Computed values

compound  system  method  remark  centroid of the O K-edge X-ray absorption spectrum from 528 to 548 eV, broadened by 1 eV, aligned to the experimental peak of ZnO and averaged over the 10 O sites coordinated by 2 In and 2 Zn [eV]  centroid of the O K-edge X-ray absorption spectrum from 528 to 548 eV, broadened by 1 eV, aligned to the experimental peak of ZnO and averaged over the 9 O sites coordinated by 3 In and 1 Zn [eV]  centre of gravity of the oxygen K-edge absorption spectrum over 528–548 eV, with 1 eV broadening and calibration to the measured peak of ZnO, averaged across the 4 sites with 4 In as bonded neighbours [eV]  centroid of the O K-edge X-ray absorption spectrum from 528 to 548 eV, broadened by 1 eV, aligned to the experimental peak of ZnO and averaged over the 4 O sites coordinated by 1 In and 3 Zn [eV]
amorphous oxide of In and Zn in the atomic ratio 1:1  random O atom, non-defective  r2SCAN with half a core hole  such values missed their lab check; a learned potential made the glass  538.63  538.35  538.20  538.62